Computed values

compound & symmetry & system & method & result \\
\hline
Mg$_{2}$Hg$_{2}$Pb$_{3}$GeAs$_{8}$ & C2 & - & MS2 & calculated band-gap energy 0.0 eV \\
Ba2CaS3 & P-3m1 & La substituting for Ba, 25% La & r2SCAN & unit-cell parameter a 4.280 Å; unit-cell parameter c 10.65 Å; mean dopant–neighbour distance over the 6 closest atoms 2.972 Å; relative variation of the volume per atom -4.852 % \\
NbMo$_{3}$S$_{6}$Se$_{2}$ & Pm & As-on-Se substitution ($\mathrm{As_{Se}}$) (next to 1 Mo and 2 Nb), 1 out of 4 & optB88-vdW & density of electronic states g(E) within roughly 0.4 eV on either side of the Fermi level 0.322 states/eV per atom \\
Na$_{2}$CdSTe(11$\bar{2}$0) surface & P3m1 & 9.1 Å thick layer & r²SCAN+SOC & E$_{vac}$ − E$_{VBM}$ 4.7 eV \\